First-principles data

## Y2Ir3PdGa4 (P-4m2, tetragonal), neutral gallium vacancy (V(Ga)) (site 1 of 3), 30-atom supercell, elemental reference states
PET-OMat-S (machine-learned potential) results
formation enthalpy: 1.14 eV

## Hf4VC5 (R-3m, rhombohedral), neutral carbon vacancy (Vac(C)) (site 1 of 3), 30-atom simulation cell
r²SCAN results
mean outward displacement of first-shell atoms from the defect site: 0.096 Å
max. displacement of host atoms: 0.101 Å